Simulation summary

arsenic on the gallium site near the interface of Al2O3 on cation-terminated In0.5Ga0.5As(001), site 3.1 Å inside In0.5Ga0.5As from interface 1, where the upper (001) face of In0.5Ga0.5As, terminated by cations, meets Al2O3, with 4 As nearest neighbours by TASK (remark: one site in one model; the defect moves or rebonds away from this site; the same calculation in HSE06 missed its lab check) => ε(+1/0) − E_VBM, In0.5Ga0.5As 0.42 eV